tantalum arsenide(110) slab [I41md], film thickness 7.3 Å | DFT-PBEsol | surface energy γ: 2.2 J/m^2